Calculated properties

| compound | case | method | remark | result |
|---|---|---|---|---|
| flake-C13 adsorbed on Rh(211) | flake-C13: three fused rings of six bare carbon atoms, around one that they share | RPBE//rev-vdW-DF2 | the same calculation in rev-vdW-DF2 missed its lab check | formation energy (against CH4(g) and H2(g)) 24.54 eV |
| surface reaction C5H5* + O* → cyclo[CCHCHCHCH]* + OH* over Ru(10-15) | - | r2SCAN+rVV10//rev-vdW-DF2 | not checked against measurements | reaction energy (each species adsorbed separately) -0.04 eV |